| compound | space group | case | theory | remark | result |
|---|---|---|---|---|---|
| InSc₃K₂Se₆ | C2/m, No. 12 | - | r2SCAN | - | calculated E_gap 1.27 eV |
| K₂As₃ | Fddd, No. 70 | - | r2SCAN | - | V/N 31.9 Å3/atom |
| BaMgSi | P4/nmm | - | PBEsol | - | ΔE_f -0.43 eV atom⁻¹ |
| Pd₂ZnCdSm₄O₁₂ | P1̄, No. 2 | - | the study of doping limits (r²SCAN, against HSE06's band edges) | - | p-type Fermi-level pinning energy above the valence-band maximum 1.44 eV; n-type pinning energy below the CBM 0.69 eV; lower of the n-type and p-type doping limits 0.69 eV |
| BiPb₂KSe₂S₂ | R3̄m, No. 166 | - | r2SCAN | - | V/N 28.9 Å3/atom |
| Ta₂HfGeC₂ | P6₃/mmc, No. 194 | - | r2SCAN | - | V/N 13.5 Å3/atom |
| Bi₂SbSe₄ | C2/m, No. 12 | - | r²SCAN+rVV10 | - | shear modulus μ 10 GPa; Young's modulus (Y) 27 GPa |
| AlTi₂B₆ | P6/mmm, No. 191 | - | r2SCAN | - | ΔE_f -0.74 eV atom⁻¹ |
| Ti3O3N2 | Cmc21 | Al on Ti's site | the study of a defect (r²SCAN, against HSE06's band edges) | - | formation energy of the defect with the Fermi level at mid-gap, under growth conditions that favour it 1.65 eV |
| TaSr₂N₃ | C2/c, No. 15 | (010) surface plane | r2SCAN | on (010), nearest to N and Sr | r2SCAN activation energy for dissociation of adsorbed H₂ 0.08 eV; energy of the H₂ dissociation transition state with the r2SCAN functional -0.06 eV |
| Ga₃Ni₂Co | P3̄m1, No. 164 | - | r2SCAN | - | V/N 12.0 Å3/atom |
| Cd₆W₅V₅Ti₂ | P4mm, No. 99 | - | r2SCAN | - | ΔE_f -0.04 eV atom⁻¹ |
| Ti₁₆Ge₇WO₄₈ | P222, No. 16 | - | HSE06 | - | ΔE_f -2.64 eV atom⁻¹ |
| BiSr₄LiTe₃ | P6₃/mmc, No. 194 | - | r²SCAN+rVV10 | - | ΔE_f -1.69 eV atom⁻¹ |
| MnVP | P6̄2m, No. 189 | - | r²SCAN+rVV10 | - | V/N 11.9 Å3/atom |
| GdTeBr | Pnma | - | r²SCAN+rVV10 | - | ΔE_f -1.82 eV atom⁻¹ |